ordered LiTa₀.₅Nb₀.₅NCl in P-6m2, No. 187; optB88-vdW; N(E) within ~0.4 eV of E_F: 0.424 states/eV per atom